Computed values

r2SCAN run on ordered Ba0.2Sr0.8O (C2/m), (201) surface finished: surface energy = 0.74 J/m²
r2SCAN+rVV10 run on C1 I5 Y4 (C2/m), (401) surface finished: surface energy = 0.30 J/m²
r2SCAN run on Ca1 Mg3 Te16 Zn12 (I-4m2), (116) surface finished: surface energy = 0.47 J/m²
r2SCAN run on Cu1 In1 Pt2 (P4/mmm), (212) surface finished: surface energy = 1.47 J/m²
r2SCAN+rVV10 run on As3 Ga5 Te3 (Cm), (13-1) surface finished: surface energy = 0.71 J/m²
r2SCAN+rVV10 run on orthorhombic KSCN, (100) surface finished: surface energy = 0.27 J/m²
r2SCAN run on Ga1 Hg1 In1 S4 (I-4), (101) surface (remark: may be polar) finished: surface energy = 0.43 J/m²
r2SCAN run on Ag1 Ga1 Te3 Zn1 (Cm), (51-2) surface finished: surface energy = 0.29 J/m²